First-principles data

a-InGaZnO (In:Ga:Zn = 1:2:1), Zn atom (bonded to 5 O; 3.97 Å from the defect) at interstitial H (charge -1; as a hydroxyl; nearest metals Ga at 2.5 Å, Ga at 2.6 Å, Ga at 2.6 Å, Ga at 2.6 Å and In at 2.6 Å)
functional: DFT (r2SCAN)
remark: not checked against measurements; a learned potential made the glass; metals trap two of the electrons, and in HSE06 such forms are almost never as stable as charge +1; without the cell's charged background, about 0.2 eV higher per unit of positive charge; with the core hole its sign may differ
Zn 1s binding energy shift in the initial-state approximation, relative to the Zn mean in the pristine film: -0.42 eV
initial-state zinc 1s core-electron binding energy minus that of the same atom without the defect: -0.17 eV

(111) surface of cubic bixbyite In2O3, initially clean, following adsorption of 5.1 HCl nm⁻², reaction HCl(g) → HCl(surface, split or whole), 1.78 nm² cell
functional: (RPA+rSE)@PBEsol//r2SCAN+rVV10
remark: not checked against measurements; a rebuilt layer, which a real surface needn't reach
coverage-averaged reaction energy, 0 → this coverage: -1.61 eV

O-site N dopant in amorphous InGaZnO (In/Ga/Zn = 2/1/3), at an O site originally bonded to Zn at 1.98 Å, Zn at 2.08 Å, In at 2.17 Å, In at 2.22 Å
functional: HISS
remark: a learned potential made the glass; not checked against measurements, and a related check on crystals missed; one site in one model
transition level (+/−) below E_c: 1.27 eV
transition level (+/−) above E_v: 1.88 eV

a-Al2O3 with an OH site density of 7.2 sites/nm², MoO2Cl2 adsorbed on a full inhibitor layer of pyridine (bound by pyridine → pyridine*; 0.9 per nm²), 1.11 nm² cell
functional: ωB97M-V//r2SCAN+rVV10
remark: not checked against measurements; one patch of a glass that a learned potential made; the slab has a lower form
energy change on adsorption of the intact molecule (negative if bound): -1.83 eV

gas-phase dissociative electron attachment e⁻ + ZnMe(NCO) → Zn(NCO)⁻ + CH3
functional: ωB97M-V//ωB97X-D3(BJ)
remark: not checked against measurements
0 K thermochemical limit for the reaction: 1.10 eV

reaction in which H2O2 in water oxidizes the silicon–tin bond of the SiGeSn model cluster SiH3-SnH3, 3 further explicit waters, etchant at 1 mol/L, multistep oxidation
functional: PBE0-D3(BJ)/SMD//B3LYP-D4
remark: this method missed its lab check; the change with temperature is unreliable
log10 of the reaction rate per bond in 1/s from the Eyring equation at 80 °C with 1 M etchant: -4.6

rutile TiO2 with 2 W for Ti and 1 Ti vacancy in 8 formula units, lowest arrangement found, stress-free, space group C2/m, the ideal rutile cell's axes a ≤ b, single domain at 0 K and fixed strain
functional: r2SCAN+rVV10 with PBEsol's Born charges and ε∞
remark: this method missed its lab check; a very soft mode makes the permittivity uncertain along one axis; its symmetry isn't settled; undoped rutile TiO2 comes out much too soft
lowest principal value of the static dielectric constant κ: 41.6
middle eigenvalue of the static dielectric tensor: 83.3
lower bound on the highest principal static permittivity: 100

amorphous Ga-Zn oxide (Ga:Zn = 2:1), O atom (bonded to 1 Ga and 2 Zn; 3.65 Å from the defect) at an O vacancy holding one H (charge -1; as H on metal; the missing O was bonded to 2 Ga and 1 Zn; nearest metals Ga at 1.3 Å, Ga at 2.0 Å, Zn at 2.1 Å, Ga at 3.1 Å and Ga at 3.3 Å)
functional: DFT (r2SCAN)
remark: such values missed their lab check; a learned potential made the glass; metals trap two of the electrons, and in HSE06 such forms are almost never as stable as charge +1
electric quadrupole coupling constant C_Q of the O-17 nucleus: 5.48 MHz
EFG tensor asymmetry: 0.88

shorted parallel-plate capacitor made of (0001)-oriented WZ AlN and (001)-oriented, cobalt-terminated CoSi2 electrodes, 8 cation planes thick, fluorite-type CoSi2 strained to fit the film, abrupt single-domain model
functional: r2SCAN+rVV10
remark: not checked against measurements; an electrode reconstructed
out-of-plane electric field in the film (negative when opposite to the polarization): -8.2 MV/cm

Ir (#225), S on Ir's site at the coherent twin boundary on (111)
functional: DFT (r2SCAN)
remark: not checked against measurements; a lower structure may be missing
E_seg at the site nearest the fault plane, negative for binding: -0.204 eV

gaseous As(OEt), name: ethoxoarsenic
functional: r2SCAN-D4//ωB97X-D3(BJ)
remark: the singlet is spin-contaminated, so the true gap is probably about twice this
ΔE_elec(singlet − triplet): 0.27 eV

Ti2Rh (#139), r2SCAN structure
functional: PBEsol + Boltzmann transport with a constant mean free path
remark: the same calculation in r2SCAN missed its lab check
ordinary Hall effect (OHE) coefficient in a weak a-axis magnetic field at 295 K (negative for electrons): -0.692 ×10⁻¹⁰ m³/C
ordinary Hall coefficient R_0 in the low-field limit (T = 295 K, H ∥ c, negative for electrons): 3.66 ×10⁻¹⁰ m³/C
directional mean of the ordinary Hall coefficient for ω_cτ ≪ 1 at 295 K (R_H < 0 for electrons): 0.759 ×10⁻¹⁰ m³/C

low-density a-InGaZnO4 model with ρ = 5.53 g·cm⁻³, O atom (bonded to 1 In, 2 Ga and 1 Zn; 3.93 Å from the defect) at interstitial H (charge +1; as a hydroxyl; nearest metals Zn at 2.6 Å, In at 2.7 Å, In at 2.8 Å, Ga at 3.2 Å and Ga at 3.2 Å)
functional: DFT (r2SCAN)
remark: such values missed their lab check; a learned potential made the glass; includes a lasting rearrangement of the glass
electric quadrupole coupling constant C_Q of the O-17 nucleus: 2.39 MHz
EFG tensor asymmetry: 0.09

amorphous In-Ga oxide (In:Ga = 3:1), In atom (with a share of the trapped electrons; neighbours O at 2.20, 2.22, 2.32 and 2.45 Å; nearest metal In at 3.05 Å; 3.1 Å from the defect) at interstitial H (charge -1; as a hydroxyl; nearest metals In at 2.6 Å, Ga at 2.6 Å, In at 2.8 Å, In at 2.8 Å and In at 3.1 Å)
functional: r2SCAN ΔSCF
remark: not checked against measurements; a learned potential made the glass; it may ionize in a larger cell; metals trap two of the electrons, and in HSE06 such forms are almost never as stable as charge +1; includes a lasting rearrangement of the glass; without the cell's charged background, about 0.2 eV higher per unit of positive charge
In 3d XPS binding energy shift vs. the mean over In atoms in the defect-free film: -0.71 eV

(11-21)[1-100] symmetrical tilt boundary in hexagonal close-packed rhenium
functional: DFT (r2SCAN)
remark: this method missed its lab check
interfacial energy of the grain boundary: 0.17 J m⁻²
excess volume per unit area: 0.01 Å

gas-phase reaction Ge(NMe2)2 → GeH(NMe2) + MeN=CH2
functional: transition-state theory on CCSD(T)//PBE0-D3(BJ)
remark: not checked against measurements
log10 k∞ (s⁻¹) at 200 °C: -3.9
log10 k∞ (s⁻¹) at 300 °C: -0.8
log10 k∞ (s⁻¹) at 400 °C: 1.4

RuAl (Pm-3m), interstitial B, under 1 bar each of B2H6 and H2, if no compound forms
functional: RPBE on rescaled r2SCAN geometries
remark: not checked against measurements
log₁₀ c_eq (dissolved B atoms per host atom, T = 100 °C): -5.6

amorphous In-Ga-Zn oxide (In:Ga:Zn = 3:1:1), In atom (bonded to 6 O; to 7 O without the defect; 2.66 Å from the defect) at an O vacancy (charge +2; the missing O was bonded to 2 In, 1 Ga and 1 Zn; nearest metals Zn at 2.1 Å, In at 2.4 Å, Ga at 2.5 Å, In at 2.7 Å and Zn at 3.3 Å)
functional: HSE06 on r2SCAN geometries
remark: such values missed their lab check, which had only other elements; a learned potential made the glass; includes a lasting rearrangement of the glass
¹¹⁵In C_Q: -398 MHz

Si(110) covered by 1 ML H (one per top Si atom), etch step (*Si)(*SiH)SiF2 + F(g) → (*SiH)SiF3 + *Si• (F• breaking the Si-Si back bond; once the site has reacted with 1 HF), 1.25 nm² cell
functional: HSE06-D3(BJ)//r2SCAN+rVV10 with a CCSD(T) cluster correction
remark: not checked against measurements
ΔE_rxn (separated reactants → product): -4.56 eV

Cs4Au7Sn2 (#166), r2SCAN structure
functional: PBEsol + Boltzmann transport with a constant mean free path
remark: the same calculation in r2SCAN missed its lab check
effective carrier density derived from the magnitude of the averaged Hall coefficient at 295 K: 0.508 ×10²² cm⁻³
Hall-effect mobility at 295 K per nm of carrier mean free path: 2.47 cm2/V·s

the reactant complex of the gas-phase ligand exchange WCl5 + SiH3N(CH3)2 → W(N(CH3)2)Cl4 + SiH3Cl, doublet
functional: r2SCAN-D4//ωB97X-D3(BJ)
remark: not checked against measurements; strong spin-orbit coupling is left out
H(298 K) − ΣH(free reactants, 298 K): -74.2 kJ mol⁻¹

neutral Xe atom interacting with a neutral La atom in vacuum, lowest electronic state found, relative to the separate atoms
functional: scalar-relativistic MP2
remark: not checked against measurements
potential energy of interaction with the atoms 0.9 Å apart: 528.2 eV
potential energy of interaction with the atoms 1 Å apart: 352.8 eV
potential energy of interaction with the atoms 1.2 Å apart: 175.5 eV
potential energy of interaction with the atoms 1.3 Å apart: 127.1 eV
potential energy of interaction with the atoms 1.5 Å apart: 67.97 eV
potential energy of interaction with the atoms 1.6 Å apart: 48.89 eV

bare GaN(10-10), reaction Be (adatom) + Ga (top layer) → Be (top layer) + Ga (adatom) (incorporation of an adatom), 1.32 nm² cell
functional: rev-vdW-DF2//r2SCAN+rVV10
remark: not checked against measurements
E_inc (negative = favorable): -2.16 eV

first transition state in the aqueous cleavage of the Si-H bond of Si(GeH3)(OH)2-H (a cluster model of SiGe) by HF2⁻, 3 further explicit waters, etchant at 1 mol/L, associative path; at this point: Si-F forms and 2 H transfers
functional: ωB97M-V/SMD//B3LYP-D4
Wiberg bond index (WBI) for the Si-H bond to the departing group: 0.87
IAO atomic charge at the Si centre: 1.27 e
leaving H atom charge (IAO): -0.20 e
WBI(Si–F, forming): 0.19

the gas-phase ion-pair formation e⁻ + MnH(CO)3 → MnH(CO)2⁻ + CO⁺ + e⁻
functional: r2SCAN-D4//ωB97X-D3(BJ)
remark: not checked against measurements; a ground state's spin is unsure
0 K thermochemical limit for the reaction: 13.71 eV

(010) 180° domain wall in orthorhombic Pca21 ZrO2, with the tetragonal pattern kept and the polar layers shifted by half a cell, at -2% biaxial strain across the polar axis
functional: DFT (r2SCAN)
remark: not checked against measurements
γ_DW: 301.1 mJ/m²
rigid-wall hopping barrier for one step, O staying in its cation tetrahedron: 35.0 mJ/m²
ΔP across the domain wall with O confined to its cation tetrahedron: 118.0 μC/cm²

bromine atom bound to the bare rhodium(111) surface, coverage 1.01 per nm²
functional: r2SCAN+rVV10
remark: this method missed its lab check
ΔE_ads (negative means binding): -3.62 eV
adsorption energy relative to ½ Br2: -2.45 eV

monoclinic HfO2 (#14), Ni_i, charge +2, no free-carrier scattering, 1e20 defects/cm³, averaged over directions
functional: HSE06 (partly with r2SCAN force constants) + T-matrix and Boltzmann transport
remark: the same calculation in r2SCAN missed its lab check on dopants that give free carriers; the defect's scattering is probably a little low; the host's anharmonic force constants fit less well than usual
lattice thermal conductivity at 300 K with defect scattering from force-constant changes only (defect mass neglected): 11.4 W/(m K)

Co_5 cluster on TiN(111) with NH at 100% of the next-layer N sites, lowest form found, unreacted with the surface
functional: r2SCAN+rVV10
remark: this method missed its lab check; rests on an intact structure that is metastable against reacting with the surface; an idealized termination; the reference is hcp Co, though this method puts fcc lower
formation energy per atom relative to the bulk metal: 1.87 eV

aqueous In(OH)2(H2O)-NHIn(OH)2(H2O) + H3PO4 reaction (In–N cleavage, InN cluster model), 3 further explicit waters, etchant at 1 mol/L, an alternative to the lowest path found, a path on which the metal first binds the new group
functional: r2SCAN-D4/SMD//B3LYP-D4
remark: this method missed its lab check; the metal has fewer neighbors than in many solids, so may react far more easily than its film; the metal may hold too few waters; ωB97M-V's barriers on metals are below measured ones; forms with a further bridge, which can be much lower, were left out
largest free energy barrier at 25 °C measured from the reactants or any preceding minimum: 82.4 kJ mol⁻¹

rutile SnO2 (#136), N_O, charge +2, spin 1/2, about C1 symmetry, nucleus: Sn with 6 O at 1.99 to 2.29 Å, 3.3 Å from the atom with the most spin
functional: r2SCAN on HSE06 geometries
remark: this charge is never the stable one
local spin population from Voronoi analysis: 0.008 electrons

hydrogenated amorphous silicon carbon nitride (SiCN:H) with 39 at.% H (model composition Si36N22C28H54), reaction Si-H + HCl → Si-Cl + H2 of one molecule with one Si-H bond, at one 1.49 Å bond picked as typical, with the attacked Si bonded to 1 H, 2 N and 1 C, and the leaving H to 1 Si
functional: r2SCAN+rVV10
remark: not checked against measurements; the glass is a bond-switching model
reactant complex energy with respect to the isolated molecule and the empty glass: -0.30 eV